According to HSE06+D3(BJ), a neutral tantalum-site vacancy (VTa) in Pt2TaSSe5 (space group Cm) (36-atom supercell, referenced to the pure elements) (remark: doubtful: it includes the strain energy of another functional's geometry) has a defect formation energy of 2.70 eV.

At the PBEsol level, irarsite (IrAsS) (space group P2_13) shows a cell volume per atom of 16.0 Å³ per atom.